Sr3CaAl8 (#156), neutral Sr vacancy (V_Sr) (next to 12 Al and 4 Sr), 36-atom cell, μi = μi(pure element) / LDA (remark: doubtful: it includes the strain energy of another functional's geometry) / formation energy E_f 2.29 eV
ScAgSe2 (#19), (010) facet, slab thickness = 9.8 Å / GGA-PBEsol / specific surface energy 0.51 J/m²
Sr3Mg2 (#123), (101) facet, slab thickness = 12.3 Å / PET-OMAD-S (machine-learned potential) / specific surface energy 0.46 J/m²
Ca2PdAl3 (#194), (10-10) facet, slab thickness = 9.7 Å / r²SCAN+SOC / workfunction 3.00 eV
Sc3InAl2N6 (#47), neutral N self-interstitial (N_i), 48-atom supercell / HSE / calculated widest DOS gap near the Fermi level EF 1.496 eV / calculated E_gap (HOMO-LUMO) 1.496 eV / total spin moment per cell 1 μ_B / largest atomic spin magnetic moment 0.219 μ_B
BaNiSb (P213), (001) surface, 13.6 Å film / MS0 (remark: doubtful: it includes the strain energy of another functional's geometry) / specific surface energy 0.64 J/m²
PtNi2Sn4 (#166) / r²SCAN / formation energy -0.30 eV per atom
Ir2Ni (#62), (001) facet, slab thickness = 11.8 Å / LDA / calculated bandgap 0.00 eV
In6AsSb5 (#99), neutral antisite As on the Sb sublattice (As_Sb) (site 2 of 5), 24-atom supercell / rMS-RPBEl / electronic DOS in a window of about ±0.4 eV centered on the Fermi energy 0.414 states/eV per atom
corundum-type gallium sesquioxide / MACE-MPA-0 (machine-learned potential) / formation energy -1.99 eV per atom; vs experiment: Ga2O3 (β, monoclinic, C2/m): formation enthalpy -1089.1 kJ/mol
AgAl (Pm-3m) / HSE / calculated bandgap 0.00 eV
Zr3GeO8 (#121), Re at the Ge position (Re_Ge), 1 of 4 replaced / r²SCAN / lattice constant a 5.033 Å / c-axis lattice parameter 10.47 Å / mean distance between the dopant and its 4 nearest neighbours 1.920 Å / relative change in volume per atom 0.530 %
Pt4Cu5Al (#2) / MACE-MPA-0 (machine-learned potential) / lowest optical phonon frequency at Γ (imaginary shown as negative) 67.42 cm-1
Mg2Pb3S3Se2 (R-3m), (11-20) surface, 8.0 Å film / GGA-PBEsol / calculated minimum vertical band gap 1.740 eV
Ti2Ta2C3 (#2) / HSE / electronic DOS in a window of about ±0.4 eV centered on the Fermi energy 0.256 states/eV per atom
Hf2ZrN (Cmmm) / GGA-PBEsol / cell volume per atom 17.2 Å³ per atom
CoPt5Ni6 (#71) / GGA-PBEsol / aggregate compressional wave velocity VP 5.014 km/s / polycrystalline transverse sound velocity 2.594 km/s / ΘD (elastic) 372.6 K
Ca3HfZr2N6 (C2/m) / PET-OMat-S (machine-learned potential) / lowest optical phonon frequency at Γ (imaginary shown as negative) 84.57 cm-1
CdZn5S5Se (#8) / HSE / calculated widest DOS gap near the Fermi level EF 2.527 eV / calculated E_gap (HOMO-LUMO) 2.527 eV
Ca2Ir2GaSi (P4mm), neutral Ir-on-Ca antisite (8-fold site), 24-atom cell / r²SCAN+SOC / electronic DOS in a window of about ±0.4 eV centered on the Fermi energy 0.369 states/eV per atom
Ag4Cl2IBr (I-4) / HSE12s / me* 0.30 m_e
SrYCuSe3 (P21/m) / r²SCAN (remark: doubtful) / hole eff. mass (directional harmonic avg.) 0.885 m_e
RbNbCl6 (R-3m), (11-20) surface, 19.2 Å film / GGA-PBEsol (remark: doubtful: this method may have relaxed the cell to another structure than the given one) / specific surface energy 0.03 J/m²
Hf2SnSiO8 (#44) / GGA-PBEsol / cell volume per atom 11.2 Å³ per atom